InGaSSe2 in Cc | DFT (r2SCAN) | εs: 7.9
NaErSe2 in R-3m | DFT (PBEsol) | near-Fermi-level density of states (DOS, window half-width ≈ 0.2 eV): 1.511 states/eV per atom | average Fermi velocity: 0.441 10⁵ m/s | spin polarisation in the vicinity of the Fermi level: -90.60 % | largest on-site spin moment: 2.730 Bohr magnetons
Ta2RuAl3 in R-3m | PET-OMAD-S (machine-learned potential) | ΔEf: -0.42 eV atom⁻¹
PbSn4SeTe4 in I4mm | PET-OMat-S (machine-learned potential) (remark: without LO-TO splitting) | highest-frequency Γ mode without LO–TO splitting: 138 1/cm
HfNiGe in P63mc | DFT (r2SCAN) | near-Fermi-level density of states (DOS, window half-width ≈ 0.2 eV): 0.227 states/eV per atom | Drude plasma energy ħω_p averaged over directions: 1.729 eV | Drude ħω_p (ab-plane component): 1.937 eV | c-axis Drude plasma frequency: 1.211 eV | bulk resistivity × MFP, directional mean: 60.19 10⁻¹⁶ Ω m² | (ρλ)_ab: 55.50 10⁻¹⁶ Ω m²
CaHgF4 in P4/mmm | hybrid DFT (HSE06) | calculated band gap: 4.37 eV
CuInSSe in I212121 | r2SCAN+D4 | V/N: 22.6 Å³ per atom
BaSrZnF6 in Imm2 | DFT (PBEsol) (remark: without LO-TO splitting) | highest-frequency Γ mode without LO–TO splitting: 383 1/cm
SnSi3 in P3m1 | hybrid DFT (HSE06) | calculated minimum direct band gap: 0.696 eV
MgAgZn2 in I-4m2 | DFT (PBEsol) | minimum optical phonon frequency ω_min at the Γ point (imaginary modes negative): 105.0 1/cm | phonon contribution to the basal-plane electrical resistivity at 300 K: 6.701 μΩ-cm | ρc (phonon-limited, 300 K): 9.308 μΩ-cm | λ: 0.344 | electron MFP at 300 K: 15.58 nm
LaNiSiN in P4/nmm | DFT (r2SCAN) | lattice constant a: 3.827 Å | c: 8.327 Å | ρ_calc: 6.527 g/cm³ | mean nearest-neighbour distance: 2.079 Å
YRhNiB2C in I-4m2 | LAK | V/N: 11.8 Å³ per atom
WMoIrNi in Pmmm | DFT (PBEsol) | transverse wave speed cT in a polycrystalline solid: 3.055 km s⁻¹ | Debye characteristic temperature from elastic data: 423.5 K
LaNiAl in P4/nmm | DFT (PBEsol) | lattice constant a: 4.206 Å | c: 6.479 Å | ρ_calc: 6.508 g/cm³ | mean nearest-neighbour distance: 2.570 Å
Ta3NbW2Mo2 in Pmm2 | DFT (PBEsol) | ΔEf: -0.13 eV atom⁻¹
HfZrSe2Te2 in Cm, (100) in-plane biaxial strain of -1.5% | optPBE-vdW | near-Fermi-level density of states (DOS, window half-width ≈ 0.2 eV): 0.230 states/eV per atom | elastic strain energy: 4.147 meV/atom | average in-plane stress (σxx + σyy)/2 (tensile > 0): -1.525 GPa